First-principles data

Within DFT (PBEsol), the zirconium sulfide ZrS (space group #129) ((001)-plane biaxial strain: -0.75%) is found to have a density of electronic states g(E) within roughly 0.2 eV on either side of the Fermi level of 0.650 states/eV per atom.

C3Si5 (space group #160) was studied in DFT (r2SCAN), where its density of electronic states g(E) within roughly 0.2 eV on either side of the Fermi level equals 0.152 states/eV per atom.

Within DFT (PBEsol), a sheet of CuSnO2 (remark: doubtful) is found to have a density of electronic states g(E) within roughly 0.2 eV on either side of the Fermi level of 0.224 states/eV per atom.

Within DFT (LDA), the barium tin lead oxide Ba2SnPbO6 (space group #123) (pressurized to 12 GPa) is found to have a density of electronic states g(E) within roughly 0.2 eV on either side of the Fermi level of 0.013 states/eV per atom.

Within DFT (LDA), Fe3Co (space group R-3m) (remark: doubtful) is found to have a density of electronic states g(E) within roughly 0.2 eV on either side of the Fermi level of 1.116 states/eV per atom.

Within DFT (r2SCAN), RuCu2Al6 intermetallic (space group #164) is found to have a density of electronic states g(E) within roughly 0.2 eV on either side of the Fermi level of 0.363 states/eV per atom.

Within DFT (PBE), an isolated sheet of niobium sulfide NbS2 (in the unit cell of NbSe2) is found to have a density of electronic states g(E) within roughly 0.2 eV on either side of the Fermi level of 0.962 states/eV per atom.

TaSiC2 (space group #156) (in the unit cell of TiSiC2) was studied in SCAN, where its density of electronic states g(E) within roughly 0.2 eV on either side of the Fermi level equals 0.425 states/eV per atom and its average Fermi velocity equals 3.778 10⁵ m/s.

the molybdenum cobalt nickel silicide Mo2CoNiSi2 (space group #166) ((0001)-plane biaxial strain: +1%) was studied in DFT (PBEsol), where its density of electronic states g(E) within roughly 0.2 eV on either side of the Fermi level equals 0.631 states/eV per atom, its total energy per atom referenced to zero strain equals 2.061 meV per atom and its average in-plane stress (σxx + σyy)/2 (tensile > 0) equals 2.767 GPa.

the barium cobalt bismuth oxide BaCo2Bi2O (space group #123) was studied in DFT (PBEsol), where its density of electronic states g(E) within roughly 0.2 eV on either side of the Fermi level equals 1.082 states/eV per atom, its spin polarization near the Fermi level equals -27.76 % and its largest atomic spin magnetic moment equals 1.378 μ_B.

Within DFT (PBEsol), the molybdenum ruthenium silicide MoRuSi (space group #216) (in the unit cell of MoCoSi) is found to have a density of electronic states g(E) within roughly 0.2 eV on either side of the Fermi level of 0.160 states/eV per atom, an average Fermi velocity of 4.522 10⁵ m/s, a modulus of rigidity (Hill average) of 92.76 GPa, a Hill-averaged Young's modulus of 258.4 GPa, a second-order elastic constant C11 of 494.0 GPa and a second-order elastic constant C12 of 357.0 GPa.

Within r²SCAN+rVV10, the silver fluoride Ag2F (space group #164) is found to have a density of electronic states g(E) within roughly 0.2 eV on either side of the Fermi level of 0.111 states/eV per atom.